When LiMg2 (P63/mmc) (-1% uniaxial strain along [0001]) is calculated with PBE, the energy relative to the unstrained cell is 0.515 meV/atom and the uniaxial stress, positive in tension is -0.606 GPa.

We ran GFN1-xTB (tight binding) on Ge2Si (C2/m) (+1% biaxial strain in the (001) plane, other dimensions held) and found that its energy relative to the unstrained cell is 2.450 meV/atom and its mean in-plane stress, positive in tension is 1.621 GPa.

When Cd2InAl3O8 (Cm) (biaxially strained by +4.5% in the (001) plane, cell otherwise fixed) is calculated with MACE-MPA-0 (machine-learned potential), the energy relative to the unstrained cell is 47.30 meV/atom and the mean in-plane stress, positive in tension is 12.86 GPa.

When CdHgSeTe (P3m1) (-1.5% strain along [0001], no Poisson relaxation) is calculated with PBE+D3(BJ), the energy relative to the unstrained cell is 1.570 meV/atom and the uniaxial stress, positive in tension is -1.089 GPa.

We ran PET-OMAD-S (machine-learned potential) on Ba4HfZr3O12 (Im-3m) (biaxially strained by +2% in the (001) plane, cell otherwise fixed) and found that its energy relative to the unstrained cell is 13.14 meV/atom and its mean in-plane stress, positive in tension is 6.848 GPa.

When antifluorite Mg2Pb (+3% strain along [001], no Poisson relaxation) is calculated with EAM (force field), the energy relative to the unstrained cell is 2.243 meV/atom and the uniaxial stress, positive in tension is 0.751 GPa.

When PtFeCo3Ni3 (P4mm) (-1.5% (001) biaxial strain) is calculated with EAM (force field), the energy relative to the unstrained cell is 2.239 meV/atom and the mean in-plane stress, positive in tension is -2.237 GPa.

We ran MACE-MPA-0 (machine-learned potential) on Ru5Pt3 (P-6m2) (-2% (0001) biaxial strain) and found that its energy relative to the unstrained cell is 24.95 meV/atom and its mean in-plane stress, positive in tension is -14.39 GPa.

When LaYO3 (P3m1) (-3.6% (11-20) biaxial strain) is calculated with CHGNet 0.3.0+D3(BJ) (machine-learned potential), the energy relative to the unstrained cell is 15.62 meV/atom and the mean in-plane stress, positive in tension is -4.943 GPa.

When Ge5Sn3 (P3m1) (-3.6% [0001] uniaxial strain) is calculated with PET-OMat-S (machine-learned potential), the energy relative to the unstrained cell is 11.37 meV/atom and the uniaxial stress, positive in tension is -3.499 GPa.

When HfZrO4 (P-4m2) (-1.6% [110] uniaxial strain) is calculated with PBEsol, the energy relative to the unstrained cell is 4.126 meV/atom and the uniaxial stress, positive in tension is -7.245 GPa.

When TaNbO5 (Pm) (+1.6% biaxial strain in the (001) plane) is calculated with PBEsol, the energy relative to the unstrained cell is 10.09 meV/atom and the mean in-plane stress, positive in tension is 7.289 GPa.

We ran PET-OMat-S (machine-learned potential) on RuCo3Si8 (R-3m) (-1.2% uniaxial strain along [1-100]) and found that its energy relative to the unstrained cell is 0.999 meV/atom and its uniaxial stress, positive in tension is -1.937 GPa.

When HfGeO4 (Pmn21) (biaxially strained by +1.6% in the (001) plane, cell otherwise fixed) is calculated with PET-MAD-S 1.6 (machine-learned potential), the energy relative to the unstrained cell is 7.819 meV/atom and the mean in-plane stress, positive in tension is 4.274 GPa.

We ran SevenNet-l3i5 (machine-learned potential) on Mn6ZnGeC2 (P4/mmm) (+0.5% [001] uniaxial strain) and found that its energy relative to the unstrained cell is 0.208 meV/atom and its uniaxial stress, positive in tension is 1.154 GPa.

We ran LAK on RuNiAl2 (P4/mmm) (+3.6% uniaxial strain along [001], other dimensions held) (remark: doubtful: it includes the strain energy of another functional's geometry) and found that its energy relative to the unstrained cell is -11.61 meV/atom.

We ran PET-OMat-S+D3(BJ) (machine-learned potential) on Sr2PdO3 (Immm) (-1% [001] uniaxial strain) and found that its energy relative to the unstrained cell is 1.102 meV/atom and its uniaxial stress, positive in tension is -2.387 GPa.

We ran PBEsol on Ba2FeVO6 (Pmm2) (-3% (100) biaxial strain) (remark: doubtful) and found that its energy relative to the unstrained cell is 10.29 meV/atom.

We ran PET-MAD-S 1.6 (machine-learned potential) on TaReMo2P4 (Pmm2) (biaxially strained by +2% in the (001) plane, cell otherwise fixed) and found that its energy relative to the unstrained cell is 17.84 meV/atom and its mean in-plane stress, positive in tension is 9.357 GPa.

We ran GFN1-xTB (tight binding) on InGa3P4 (R3m) (+1.6% (11-20) biaxial strain) and found that its energy relative to the unstrained cell is 5.184 meV/atom and its mean in-plane stress, positive in tension is 2.208 GPa.

We ran PET-OMat-S (machine-learned potential) on CdZn3S4 (P3m1) (-1.2% [1-100] uniaxial strain) and found that its energy relative to the unstrained cell is 0.719 meV/atom and its uniaxial stress, positive in tension is -0.895 GPa.

We ran PBEsol on Mg3ZnSe4 (R-3m) (shear strain of +4.5% between the [0001] and [1-100] directions) and found that its energy relative to the unstrained cell is 5.220 meV/atom and its shear stress is 1.893 GPa.

We ran PBE+D3(BJ) on Ga3AlP2As2 (Cm) (+1.5% [001] uniaxial strain) and found that its energy relative to the unstrained cell is 1.866 meV/atom and its uniaxial stress, positive in tension is 1.820 GPa.

When In2GaAlN4 (Pc) (-1.6% (001) biaxial strain) is calculated with GFN1-xTB (tight binding), the energy relative to the unstrained cell is 4.037 meV/atom and the mean in-plane stress, positive in tension is -2.832 GPa.

We ran PET-OMat-S (machine-learned potential) on CdZnSe2 (P63mc) (-3% (0001) biaxial strain) and found that its energy relative to the unstrained cell is 13.93 meV/atom and its mean in-plane stress, positive in tension is -2.892 GPa.

We ran PBE on InGaScAlO6 (Cm) (biaxially strained by +1.5% in the (001) plane, cell otherwise fixed) and found that its energy relative to the unstrained cell is 5.179 meV/atom and its mean in-plane stress, positive in tension is 4.772 GPa.

When Mg2SnGeO6 (R3) (shear strain of +2.25% between the [0001] and [11-20] directions) is calculated with PBE, the energy relative to the unstrained cell is 1.146 meV/atom and the shear stress is 1.500 GPa.

We ran PBE on Co4GeSi3 (R3) (-2.25% biaxial strain in the (0001) plane) and found that its energy relative to the unstrained cell is 14.35 meV/atom and its mean in-plane stress, positive in tension is -9.098 GPa.

When BaSrTi2O6 (P4/mmm) (-0.8% uniaxial strain along [110]) is calculated with CHGNet 0.3.0 (machine-learned potential), the energy relative to the unstrained cell is 0.549 meV/atom and the uniaxial stress, positive in tension is -1.724 GPa.

When CsRbPb2Sn2O7 (P3) (+3% uniaxial strain along [1-100], other dimensions held) is calculated with PBEsol (remark: doubtful: the cells may differ in a second way, such as a distortion that only some of them made, so their differences needn't come from the stated change), the energy relative to the unstrained cell is 2.623 meV/atom and the uniaxial stress, positive in tension is 1.983 GPa.

When cubic perovskite SrTiO3 (shear strain of +0.75% between the [110] and [001] directions) is calculated with CHGNet 0.3.0 (machine-learned potential), the energy relative to the unstrained cell is 0.179 meV/atom and the shear stress is 0.627 GPa.

When TiB (Pnma) (+1.12% shear strain between [001] and [010]) is calculated with MACE-MPA-0 (machine-learned potential), the energy relative to the unstrained cell is 0.645 meV/atom and the shear stress is 1.760 GPa.